1. polar orthorhombic (space group No. 29) ZrO₂ with La on 6.25% of cation sites, compensating V_O on 1.56% and uncompensated V_O on 1.56% of O sites, no applied stress, Zr₃₀La₂O₆₂ quasirandom supercell (one configuration), homogeneous reversal via polar-spacer layer interchange: r2SCAN+rVV10 (remark: this method missed its lab check; real films switch at far lower fields) intrinsic switching field from the maximum slope of the energy path, forward 7.9 MV/cm, intrinsic coercive field from the maximum slope of the switching path, backward 3.4 MV/cm